DFT results

DFT-LDA predicts that orthorhombic Ru2Ge3 has a G of 107 GPa and a Young's modulus of 273 GPa. r2SCAN meta-GGA predicts that Zr2RhGe2 in C2/m has a G of 74 GPa and a Young's modulus of 191 GPa. r2SCAN meta-GGA predicts that RuNb2Ta2 in R-3m, No. 166 has a G of 87 GPa and a Young's modulus of 232 GPa. r2SCAN+rVV10 gives aluminum diboride (AlB2) in P6/mmm, No. 191 a G of 128 GPa and a Young's modulus of 315 GPa. In experiments on it, the Young's modulus is 412 GPa. r2SCAN+rVV10 predicts that Sc12Ni6Al in Im-3 has a G of 37 GPa and a Young's modulus of 96 GPa. r2SCAN+rVV10 gives Sr2PtGe in P21/m a G of 18 GPa and a Young's modulus of 49 GPa. r2SCAN meta-GGA gives CsCl-type AgLi a G of 13.1 GPa and a Young's modulus of 36 GPa. r2SCAN meta-GGA predicts that Cu12Ni5Sr2 in R-3m, No. 166 has a G of 55 GPa and a Young's modulus of 143 GPa.